First-principles data

Compound, Symmetry, Functional, Formation energy from the elements [eV atom⁻¹], measured
GaO, Imm2, r2SCAN, -1.73, -
Ca2SnSiO4I2, P-1, r2SCAN+rVV10, -2.49, -
MnSi₆C₅N₂, I4̄m2, r2SCAN, -0.48, -
Ge2SiAs3, C2/m, r2SCAN+rVV10, -0.07, -
Cd₄In₈Sn₄AsP₁₅, Cm, r2SCAN+rVV10, -0.26, -
Sc₂NbC₂Se, P3̄m1, r2SCAN, -1.12, -
copper metaborate, P4₂/mnm, r2SCAN+U, -2.03, -
LiBi₂, Pnnm, r2SCAN, -0.12, -
MgHgSn₂P₄, I4̄2m, r2SCAN+rVV10, -0.19, -
Be₂PN₃, Cmc2₁, r2SCAN+rVV10, -1.23, -
Hg₉Al₂Ge₄F₂₄, P3̄, r2SCAN+rVV10, -2.28, -
MgTiRuSn, F4̄3m, r2SCAN, -0.34, -
WRe₃C₂, P3m1, r2SCAN, -0.04, -
OsAsS, P2₁, r2SCAN+rVV10, -0.44, -
AlSiP, P3m1, r2SCAN+rVV10, -0.45, -
Li₂H, Pbcn, r2SCAN+rVV10, -0.18, -
Pr₂ZnNiO₆, P2₁/c, r2SCAN, -2.48, -
BeGeF6, R-3, r2SCAN, -2.86, -
Li₂BeBCN, P6̄m2, r2SCAN, -0.69, -
Cr3Re2C4, R3m, r2SCAN, 0.08, -
Tl₄CdNb₂O₈, P4̄, HSE06, -1.68, -
Na₂MgMnF₆, Pna2₁, r2SCAN+U, -3.25, -
Sn5Ge, Ccce, r2SCAN, 0.05, -
ZnGa₃As₄, I4̄2m, r2SCAN, -0.34, -
α-cristobalite silicon dioxide, -, r2SCAN, -3.02, "formation enthalpy -907.8 kJ/mol (alpha cristobalite, 298 K)"
Rb₃Zn₄As₄Br, Amm2, r2SCAN, -0.65, -
Mn2HF3, P-3m1, r2SCAN+U, -2.16, -
Ca₃Pd₃Al, Cmcm, r2SCAN, -0.74, -
MgInAlGeAs₄, I4̄, r2SCAN, -0.42, -
La₂Ac₄O₆Te₃, Fmmm, r2SCAN+rVV10, -3.33, -
Ba₅Nb₃O₁₁, P4/mmm, r2SCAN, -3.04, -
Li2WO4, P2/c, r2SCAN, -2.34, "Li2WO4 (trigonal, R-3): formation enthalpy -1604 kJ/mol, or -2.375 eV/atom"